Simulation summary

Ti3V2Ge3 [P63/mcm] (no spin) was studied in r2SCAN+rVV10, where its mean atomic volume equals 15 A^3/atom.

Within r2SCAN+rVV10, the (001) facet of barium indium oxide (Ba<sub>3</sub>In<sub>2</sub>O<sub>6</sub>) [I4/mmm] (against: water) is found to have an ionization potential (semilocal DFT) of 4.47 eV and an electron affinity χ from a semilocal functional of 3.14 eV.

copper molybdenum oxide (Cu<sub>2</sub>MoO<sub>5</sub>) [C2/m] was studied in HSE06, where its calculated E<sub>g</sub>^dir equals 3.16 eV.

Within r2SCAN+rVV10, a neutral Hg vacancy in K2HgSnTe4 [I-42m] is found to have a change in net magnetic moment per vacancy of 0.00 Bohr magnetons.

The (100) facet of fresnoite-type O<sub>8</sub>Rb<sub>2</sub>V<sub>3</sub> was studied in r2SCAN+U, where its H adsorption energy at an anion site equals -0.39 eV.

Within r2SCAN, the (001) facet of calcium aluminum ruthenium oxide (Ca<sub>7</sub>AlRu<sub>16</sub>O<sub>48</sub>) [Cm] is found to have a γ<sub>surf</sub> of 0.8 J m⁻².

Ruddlesden-Popper Sr2TiO4 [I4/mmm] was studied in r2SCAN+U, where its total magnetic moment per atom equals 0.0 Bohr magnetons per atom.

Within r2SCAN, Mg<sub>6</sub>Ni intermetallic [P-1] is found to have a mean atomic volume of 19 A^3/atom.

NiTa2O6 [P42/mnm] was studied in r2SCAN+U, where its bulk modulus equals 210 GPa.

Within r2SCAN, the (001) surface of beta-MoGe2 [I4/mmm] is found to have a r²SCAN adsorption energy E<sub>ads</sub> of molecularly adsorbed H<sub>2</sub>O of -0.18 eV.

Within r2SCAN, niobium vanadium carbide (Nb<sub>2</sub>V<sub>2</sub>C<sub>3</sub>) [C2/m] is found to have a bulk modulus of 235 GPa.

The (101) surface of Pt3Ge [I4/mcm] was studied in r2SCAN, where its CO adsorption energy using the regularized-restored SCAN (r²SCAN) functional equals -1.874 eV.